DFT results

| Crystal | Case | Method | Remark | Result |
|---|---|---|---|---|
| In-Ga-Zn oxide (amorphous, 2:3:1 metal atomic ratio) | Ga atom (bonded to 4 O; 2.62 Å from the defect) at interstitial H (charge -1; as H on metal; nearest metals In at 2.0 Å, In at 2.0 Å, Ga at 2.6 Å, Zn at 3.2 Å and In at 3.3 Å) | r2SCAN meta-GGA | such values missed their lab check; a learned potential made the glass; usually not the lowest form at this charge | quadrupole interaction constant C_Q of the ⁷¹Ga nucleus -16.7 MHz; EFG asymmetry parameter η 0.72 |
| amorphous Ga-Zn-O with Ga:Zn = 5:1 | Ga atom (bonded to 4 O; to 5 O without the defect; 2.26 Å from the defect) at an O vacancy holding two H (charge +2; as one H on metal and a hydroxyl; the missing O was bonded to 3 Ga; nearest metals Ga at 1.6 Å, Ga at 2.6 Å, Ga at 3.0 Å, Ga at 3.3 Å and Ga at 3.3 Å) | HSE06 on r2SCAN geometries | such values missed their lab check; a learned potential made the glass; the sign means little, as η is near 1 | quadrupole interaction constant C_Q of the ⁷¹Ga nucleus -24.6 MHz |
| amorphous In-Ga-Zn oxide (In:Ga:Zn = 1:4:1) | Ga atom (bonded to 4 O; 3.05 Å from the defect) at an O vacancy with one H 2.5 Å away (charge +1; as H on metal; the missing O was bonded to 3 Ga; the metals nearest to the vacant site are Ga at 1.8 Å, Ga at 2.2 Å, Ga at 2.3 Å, Zn at 2.8 Å and Ga at 3.1 Å) | HSE06 on r2SCAN geometries | such values missed their lab check; a learned potential made the glass | quadrupole interaction constant C_Q of the ⁷¹Ga nucleus -14.7 MHz |
| amorphous Ga-Zn oxide (Ga:Zn = 1:1) | Ga atom (bonded to 4 O; 3.76 Å from the defect) at an O vacancy (charge 0; the missing O was bonded to 1 Ga and 2 Zn; nearest metals Ga at 1.5 Å, Zn at 1.6 Å, Zn at 1.7 Å, Zn at 3.5 Å and Zn at 3.6 Å) | r2SCAN meta-GGA | such values missed their lab check; a learned potential made the glass | quadrupole interaction constant C_Q of the ⁷¹Ga nucleus 14.6 MHz; EFG asymmetry parameter η 0.16 |
| amorphous Ga2O3 | Ga atom (with a share of the trapped electrons; neighbours O at 1.89, 1.91 and 2.00 Å; nearest metal Ga at 2.54 Å; 1.4 Å from the defect) at an O vacancy (charge 0; the missing O was bonded to 3 Ga; nearest metals Ga at 1.4 Å, Ga at 1.7 Å, Ga at 2.3 Å, Ga at 3.0 Å and Ga at 3.6 Å) | HSE06 on r2SCAN geometries | such values missed their lab check; a learned potential made the glass | quadrupole interaction constant C_Q of the ⁷¹Ga nucleus -24.9 MHz; EFG asymmetry parameter η 0.80 |
| amorphous In-Ga-O with In:Ga = 1:5 | Ga atom (bonded to 4 O; 2.75 Å from the defect) at interstitial H (charge +1; as a hydroxyl; nearest metals Ga at 2.4 Å, Ga at 2.5 Å, Ga at 2.7 Å, Ga at 2.7 Å and In at 3.5 Å) | HSE06 on r2SCAN geometries | such values missed their lab check; a learned potential made the glass; includes a lasting rearrangement of the glass | quadrupole interaction constant C_Q of the ⁷¹Ga nucleus -16.6 MHz |
| amorphous In-Ga oxide (In:Ga = 1:2) | Ga atom (bonded to 4 O; 3.88 Å from the defect) (the lower in coupling of 2 such) at an O vacancy holding two H (charge +2; as one H on metal and a hydroxyl; the missing O was bonded to 3 Ga; nearest metals Ga at 2.0 Å, Ga at 2.1 Å, Ga at 2.3 Å, Ga at 2.8 Å and Ga at 3.1 Å) | LAK on r2SCAN geometries | such values missed their lab check; a learned potential made the glass | quadrupole interaction constant C_Q of the ⁷¹Ga nucleus -9.8 MHz |
| amorphous Ga-Zn oxide (Ga:Zn = 2:1) | Ga atom (bonded to 4 O and 1 H; to 5 O without the defect; 1.76 Å from the defect) at an O vacancy holding two H (charge +2; as one H on metal and a hydroxyl; the missing O was bonded to 2 Ga and 2 Zn; nearest metals Ga at 1.9 Å, Zn at 1.9 Å, Ga at 2.4 Å, Zn at 2.5 Å and Zn at 3.3 Å) | LAK on r2SCAN geometries | such values missed their lab check; a learned potential made the glass; the sign means little, as η is near 1 | quadrupole interaction constant C_Q of the ⁷¹Ga nucleus -17.4 MHz |